Simulation summary

Within r2SCAN+rVV10, the (10-13) surface of Ca2LaN2 (P-3m1) is found to have a vacuum work function of 3.0 eV.
Sn2AsTe (21-34) (R-3m, No. 166) was studied in r2SCAN+rVV10, where its vacuum work function equals 4.5 eV.
Within r2SCAN+rVV10, Th3Sn2S3 (112) (I4/mmm, No. 139) is found to have a vacuum work function of 3.2 eV.
The (10-11) surface of AlB2-type BaGa2 (P6/mmm) was studied in r2SCAN+rVV10, where its vacuum work function equals 3.0 eV.